Computed values

| compound | symmetry | theory | longitudinal speed of sound in a polycrystal [km/s] | transverse speed of sound in a polycrystal [km/s] | elastic Debye temperature [K] |
|---|---|---|---|---|---|
| monoclinic Mg$_2$CdZnSe$_4$ | Cm | PBEsol | 4.112 | 1.954 | 221.9 |
| BaAg2VS4 | I222 | PBEsol | 3.584 | 1.607 | 191.5 |
| cubic Ca$_2$AgAs | Fm$\bar{3}$m | PET-MAD-S 1.6 (machine-learned potential) | 4.049 | 2.251 | 258.6 |
| tetragonal Ta$_5$MoPt$_2$ | P$\bar{4}$m2 | r2SCAN | 4.765 | 2.497 | 323.8 |